Simulation summary

We ran PET-OMat-S (machine-learned potential) on Li2GaPTe [P4/mmm] and found that its GH is 16.47 GPa, its Hill-averaged Young's modulus is 43.46 GPa, its elastic constant C11 is 75.55 GPa, its elastic constant C12 is 66.51 GPa, its elastic constant C13 is 10.34 GPa and its elastic constant C33 is 58.98 GPa.